Calculated properties

crystal, space group, functional, result
Sr4SnO6, R-3c, r2SCAN meta-GGA, nearest neighbours (Sn–O) 2.10 Å; nearest neighbours (Sr–O) 2.48 Å
FeLaGe2O7, #14, r²SCAN+U, nearest neighbours (Ge–O) 1.71 Å; nearest neighbours (Fe–O) 1.90 Å; nearest neighbours (La–O) 2.39 Å
Y2Ti2O5Se2, I4/mmm, r2SCAN meta-GGA, nearest neighbours (Ti–O) 1.80 Å; nearest neighbours (Y–O) 2.42 Å; nearest neighbours (Y–Se) 2.90 Å
Hg-1223 (Hg1223), -, r2SCAN meta-GGA, nearest neighbours (Cu–O) 1.93 Å; nearest neighbours (Hg–O) 1.98 Å; nearest neighbours (Ca–O) 2.48 Å; nearest neighbours (Ba–O) 2.72 Å